Computed values

LaHf2N3 [Immm, orthorhombic] | DFT (PBEsol) | energy of formation -1.73 eV/atom
Ta2SiB2 [Pmmn, orthorhombic] | DFT (r2SCAN) | energy of formation -0.68 eV/atom